Q: What does vdW-DF2 give for the Hf(Co)⁰ defect in hafnium cobalt antimonide Hf₅Co₂Sb (space group No. 69) (32-atom cell)?
A: The mean density of states in a window of roughly ±0.4 eV centred on EF is 1.020 states/eV per atom.

Q: What does DFT-HSE06 give for a neutral S interstitial in CaLa5S8 (space group I-4) (28-atom cell)?
A: The mean density of states in a window of roughly ±0.4 eV centred on EF is 0.007 states/eV per atom.

Task: estimate the DFT (LDA) result for the (10-11) face of Ti-Pt-Al compound TiPt₂Al₄ (space group No. 166) (10.9 Å film).
Answer: mean density of states in a window of roughly ±0.2 eV centred on EF 0.648 states/eV per atom and maximum local spin moment 0.001 μ_B

Task: estimate the DFT-PBEsol result for a neutral Xe interstitial in KMgAgS2 (space group P2/c) (40-atom cell).
Answer: calculated maximum bandgap in the neighbourhood of the Fermi energy 2.377 eV and calculated gap between the highest occupied and lowest unoccupied levels 2.377 eV

Task: estimate the DFT-r2SCAN result for the Vac(Cu)⁰ defect in Hf-Fe-Cu compound Hf₂FeCu (space group No. 225) (32-atom cell).
Answer: mean density of states in a window of roughly ±0.4 eV centred on EF 0.694 states/eV per atom, spin polarization near the Fermi level -6.20 %, total spin moment per cell 2.081 μ_B and maximum local spin moment 1.621 μ_B

Task: estimate the PET-OMat-S (machine-learned potential) result for the Vac(Ga)⁰ defect in Al₅GaAs₂Sb₄ (space group No. 156) (48-atom cell, from the pure elements).
Answer: formation enthalpy 1.98 eV

Q: What does PET-OMat-S (machine-learned potential) give for the (110) surface of Y8C4Bi (space group C2/m) (6.9 Å film)?
A: The γ_surf is 0.94 J/m2.

Task: estimate the PET-OMat-S (machine-learned potential) result for the (11-20) surface of Cr2GaN (space group R3m) (5.7 Å film).
Answer: γ_surf 1.72 J/m2

Q: What does HSE12s give for a freestanding sheet of cadmium tin iodide CdSn₂I₆ (space group No. 12) (2 layers)?
A: The conduction band minimum below the vacuum level is 3.66 eV.

Q: What does DFT-r2SCAN give for Mo6MnFeAl4C4 (space group Cm)?
A: The volume is 12.7 A^3/atom.

Task: estimate the DFT (LDA) result for the (001) face of ordered Sr₀.₈Ca₀.₂O (space group No. 87) (7.6 Å film).
Answer: calculated bandgap energy 2.56 eV

Task: estimate the OFR2 result for the zirconium molybdenum silicide Zr₂MoSi₂ (space group No. 127).
Answer: mean density of states in a window of roughly ±0.4 eV centred on EF 0.399 states/eV per atom

Task: estimate the DFT-r2SCAN result for the (010) face of yttrium palladium germanide Y₂PdGe (space group No. 38) (5.8 Å film).
Answer: mean density of states in a window of roughly ±0.2 eV centred on EF 0.961 states/eV per atom

Q: What does DFT-HSE06 give for the (100) face of HfGeSi₂O₈ (space group No. 35) (9.2 Å film)?
A: The ⟨dNN⟩ is 1.776 Å, the film thickness t from the outermost nuclear positions is 8.552 Å and the closest atom–atom distance is 1.665 Å.

Q: What does PET-MAD-S 1.6 (machine-learned potential) give for the strontium lanthanum copper arsenide SrLaCu₂As₂ (space group No. 164)?
A: The GH is 42.51 GPa, the VRH-averaged elastic modulus E is 105.3 GPa, the single-crystal elastic constant C11 is 144.2 GPa, the single-crystal elastic constant C12 is 45.26 GPa, the single-crystal elastic constant C13 is 36.79 GPa and the single-crystal elastic constant C33 is 93.24 GPa.

Q: What does DFT-HSE06 give for the (101) face of Ti-Ta-Nb compound TiTa₄Nb₅ (space group No. 123) (9.6 Å film) (remark: doubtful: it includes the strain energy of another functional's geometry)?
A: The γ_surf is 2.43 J/m2.

Task: estimate the DFT-HSE06 result for UOF₄ (space group No. 160).
Answer: calculated maximum bandgap in the neighbourhood of the Fermi energy 4.935 eV and calculated gap between the highest occupied and lowest unoccupied levels 4.935 eV

Q: What does DFT-HSE06 give for the barium magnesium sulfide BaMgS₂ (space group No. 59)?
A: The calculated Eg (direct) is 3.234 eV.

Q: What does rev-vdW-DF2 give for Tl substituting for In in InNbO4 (space group P2/c) (1 in 4)?
A: The calculated maximum bandgap in the neighbourhood of the Fermi energy is 2.595 eV and the calculated gap between the highest occupied and lowest unoccupied levels is 2.595 eV.

Task: estimate the DFT-PBEsol result for Au substituting for Pd in La2Ir3PdAl4 (space group P-4m2) (1 in 4).
Answer: mean density of states in a window of roughly ±0.4 eV centred on EF 0.654 states/eV per atom

Task: estimate the DFT (LDA) result for the Ni-Sn compound NiSn₃ (space group No. 176).
Answer: mean density of states in a window of roughly ±0.2 eV centred on EF 0.357 states/eV per atom

Task: estimate the HLE16 result for the (010) face of Fe₂P₂O₇ (space group No. 12) (12.0 Å film).
Answer: maximum local spin moment 3.696 μ_B

Task: estimate the r2SCAN+rVV10 result for the Vac(Si)⁰ defect in lanthanum iron silicide LaFe₂Si (space group No. 160) (32-atom cell) (remark: doubtful).
Answer: total spin moment per cell 30.88 μ_B

Task: estimate the rev-vdW-DF2 result for a freestanding sheet of niobium tin selenide NbSnSe₄ (space group No. 12) (1 layer).
Answer: ΔHf -0.45 eV/atom

Q: What does DFT-PBEsol give for the (11-20) face of Co-Pd-Ni compound CoPdNi₄ (space group No. 156) (7.6 Å film)?
A: The net spin moment is 0.81 μB/atom.

Q: What does BEEF-vdW give for the (100) face of Hf₅C₄N (space group No. 12) (14.1 Å film)?
A: The mean density of states in a window of roughly ±0.2 eV centred on EF is 0.341 states/eV per atom.

Q: What does DFT (LDA) give for a (001)-oriented film of scandium niobium germanide ScNbGe (about 7 Å thick (on the ordered crystal's own axes), with Sb for the outermost Sc) (remark: doubtful)?
A: The mean density of states in a window of roughly ±0.2 eV centred on EF is 0.463 states/eV per atom.

Task: estimate the PET-MAD-S 1.6 (machine-learned potential) result for SrCaAg3 (space group Cmcm).
Answer: K0 41 GPa

Q: What does OFR2 give for Zr6ZnBiSb (space group P-6)?
A: The mean density of states in a window of roughly ±0.4 eV centred on EF is 0.710 states/eV per atom.

Q: What does DFT-HSE06 give for the B(Ga) defect (site 1 of 3) in ordered Ga₀.₅Al₀.₅P₀.₂₅As₀.₇₅ (space group No. 8) (12.5% B)?
A: The calculated maximum bandgap in the neighbourhood of the Fermi energy is 1.857 eV and the calculated gap between the highest occupied and lowest unoccupied levels is 1.857 eV.

Q: What does r2SCAN+D3(BJ)-ATM give for a neutral Mg vacancy (6-fold site) in Mg3ZnSn2O8 (space group Imm2) (28-atom cell, from the pure elements)?
A: The formation enthalpy is 9.12 eV.

Task: estimate the DFT-HSE06 result for the (110) face of ordered Hf₀.₅Zr₂.₅In₂ (space group No. 123) (4.4 Å film).
Answer: mean density of states in a window of roughly ±0.2 eV centred on EF 1.278 states/eV per atom